First-principles data

Crystal, Method, Lattice parameter a [Å], lab value
spinel cadmium selenochromite, MS2, 10.768, a = 10.721 Å (spinel)